Simulation summary

near-interfacial O_i defect in an a-SiO2/a-InGaZnO4 stack, 1.7 Å into the amorphous InGaZnO4 from interface 2, bonded to 1 O at charge +2, bonded to 1 Ga + 1 In + 1 Zn at charge -2
functional: DFT-r2SCAN
remark: one site in one model; the glass itself may hold the carrier; not converged with the cell's size; the same calculation in HSE06 missed its lab check
ε(0/-2) − E_VBM, a-InGaZnO4: 1.02 eV